Calculated properties

WO3 (P6322), on the lattice of TeO3; r2SCAN meta-GGA; onset of strong absorption (10 per μm): 2.486 eV; reflectance at 589 nm: 29.46 %; refractive index at 589 nm: 3.374; extinction coefficient at 589 nm: 0.013; refractive index at 193 nm: 0.965; extinction coefficient at 193 nm: 1.772; vs experiment: unstrained WO3 (P21/c): refractive index 2.5 (single crystal, 298 K, mean of principal indices, modified Chaulnes method)
CsScFe2F10 (#51); r2SCAN meta-GGA; largest spin moment on one atom: 4.270 μB
Ge2Si5C (#156), pressure: 12 GPa; r2SCAN meta-GGA; lattice constant a: 3.555 Å; lattice constant c: 11.99 Å; density: 3.766 g/cm³; mean distance to the nearest neighbour: 2.135 Å; shortest distance from C to its first shell of neighbours: 1.879 Å; longest distance from C to its first shell of neighbours: 1.879 Å
Sr2PbS3 (#71); DFT (PBEsol); static dielectric constant: 31
ZrIr6Al (P4/mmm), +2% uniaxial strain along [001], other dimensions held; MGGAC; density of states within about 0.2 eV of the Fermi level: 0.765 states/eV per atom
CaRhP (#131); SevenNet-l3i5 (machine-learned potential); volume: 24 Å³ per atom
scheelite-type BaWO4 (#88); HSE06@PBE; computed smallest direct gap: 6.545 eV
Mo6MnFeAl4C4 (#8); HSE06 hybrid DFT; computed band gap: 0.0 eV
Hf2GeSiO8 (#115), +1.5% (001) biaxial strain; PET-MAD-S 1.6+D3(BJ) (machine-learned potential); volume: 12 Å³ per atom
C14H16Cu2N8S4 (#2), pressure: 2 GPa; HSE06+D3(BJ) (remark: doubtful: the cell isn't fully relaxed); computed band gap: 2.1 eV
MnNi5In4 (P4/mmm); PBEsol+SOC; computed band gap: 0.0 eV
MnPt2Co (#139); DFT (PBEsol) (remark: not the ground state); lowest optical phonon at the zone centre (negative if imaginary): 86.95 cm⁻¹